First-principles data

r2SCAN run on AuMgCa₄ (C2/c) finished: nearest neighbours (Ca–Au) = 3.03 Å, nearest neighbours (Ca–Mg) = 3.43 Å